First-principles data

Crystal, System, Functional, Remark, Result
gas-phase reaction Hf(CH3)2Cp2 + HOSiH2OSiH2OH → Hf(OSiH2OSiH2OH)(CH3)2Cp + CpH, second reactant: a molecular model of a pair of neighbouring silanols; surface modeled: silica, ωB97X-D3(BJ), "the new group bends back onto the metal, which a surface may not allow", r_H–O (new bond in product 1) 0.96 angstrom; Mayer bond order of the first product's new hydrogen–oxygen bond 0.90
reactant complex of the gas-phase protonolysis Cu(acac)2 + (CH3)3CNH2 → Cu((CH3)3CNH)(acac) + Hacac, "doublet; Hacac: acetylacetone (enol), acac: acetylacetonate", ωB97X-D3(BJ), -, hydrogen–oxygen distance for the bond that the reaction forms 2.88 angstrom; H-O Mayer bond order (bond formed by the reaction) 0.00